Simulation summary

Compound & System & Functional & Energy liberated on incorporation of CO [eV per molecule] & CO mass uptake (step 1) [%] \\
\hline
byströmite (MgSb2O6) & species: CO & r2SCAN meta-GGA & 1.78 & 7.7 \\